Simulation summary

We ran r2SCAN+rVV10 on an isolated TiO₂(100) slab of 8 cation layers cleaved from bulk anatase (I41/amd) (2×1 surface unit cell, area 72 Å², H₂O adsorbed on both sides, 2 on each) (remark: not checked against measurements; these methods wrongly put other TiO2 phases below rutile) and found that its energy with respect to bulk rutile (P42/mnm) and gas-phase H₂O at 0 K is 139.7 meV per cation and its bulk energy of the corresponding polymorph with respect to rutile (P42/mnm) is -4.3 meV per cation.